First-principles data

Hf2Zr3Rh (Cmmm) by DFT (r2SCAN) → stiffness coefficient c11 180 GPa, stiffness coefficient c12 67.3 GPa, stiffness coefficient c13 87.9 GPa, stiffness coefficient c22 179 GPa, stiffness coefficient c23 81.8 GPa, stiffness coefficient c33 162 GPa
rhombohedral boron carbide by DFT (r2SCAN) → stiffness coefficient c11 523 GPa, stiffness coefficient c12 113 GPa, stiffness coefficient c13 72.0 GPa, stiffness coefficient c33 547 GPa, stiffness coefficient c44 155 GPa, stiffness coefficient c14 17.3 GPa
BaFSbSe₂ (P1̄) by r2SCAN+rVV10 → stiffness coefficient c24 1.0 GPa, stiffness coefficient c25 1.3 GPa, stiffness coefficient c26 -0.2 GPa, stiffness coefficient c34 1.5 GPa, stiffness coefficient c35 8.0 GPa, stiffness coefficient c36 0.2 GPa
bismuth niobate (P1̄) by DFT (r2SCAN) → stiffness coefficient c45 -4.7 GPa, stiffness coefficient c46 3.9 GPa, stiffness coefficient c56 8.2 GPa
C₁₂H₃₂Cl₂MgN₄O₆ (P1̄) by r2SCAN+rVV10 → stiffness coefficient c24 5.0 GPa, stiffness coefficient c25 1.7 GPa, stiffness coefficient c26 1.3 GPa, stiffness coefficient c34 -4.4 GPa, stiffness coefficient c35 -0.7 GPa, stiffness coefficient c36 1.2 GPa
Fe₉O₁₀ (P1̄) by r2SCAN+U → stiffness coefficient c44 70.0 GPa, stiffness coefficient c55 66.3 GPa, stiffness coefficient c66 53.5 GPa, stiffness coefficient c14 -4.5 GPa, stiffness coefficient c15 5.5 GPa, stiffness coefficient c16 -3.6 GPa
GaSnIrS2 (Cm) by DFT (r2SCAN) → stiffness coefficient c44 58.7 GPa, stiffness coefficient c55 84.6 GPa, stiffness coefficient c66 49.2 GPa, stiffness coefficient c15 18.5 GPa, stiffness coefficient c25 -29.3 GPa, stiffness coefficient c35 21.3 GPa
CaCo₂Ge₂ (I4/mmm) by DFT (r2SCAN) → stiffness coefficient c11 178 GPa, stiffness coefficient c12 28.4 GPa, stiffness coefficient c13 53.3 GPa, stiffness coefficient c33 151 GPa, stiffness coefficient c44 70.8 GPa, stiffness coefficient c66 79.6 GPa
Al₅Pt₄Y₂ (Fmmm) by DFT (r2SCAN) → stiffness coefficient c11 233 GPa, stiffness coefficient c12 82.6 GPa, stiffness coefficient c13 96.1 GPa, stiffness coefficient c22 195 GPa, stiffness coefficient c23 104 GPa, stiffness coefficient c33 236 GPa
NPdTi₂Zr (P4/mmm) by DFT (r2SCAN) → stiffness coefficient c11 348 GPa, stiffness coefficient c12 106 GPa, stiffness coefficient c13 99.3 GPa, stiffness coefficient c33 354 GPa, stiffness coefficient c44 78.9 GPa, stiffness coefficient c66 68.4 GPa
Al₅LaNiPt (Imm2) by DFT (r2SCAN) → stiffness coefficient c44 54.4 GPa, stiffness coefficient c55 63.6 GPa, stiffness coefficient c66 83.6 GPa
Ba2AuO4 (I4/mmm) by DFT (r2SCAN) → stiffness coefficient c11 193 GPa, stiffness coefficient c12 74.3 GPa, stiffness coefficient c13 58.0 GPa, stiffness coefficient c33 205 GPa, stiffness coefficient c44 38.3 GPa, stiffness coefficient c66 39.9 GPa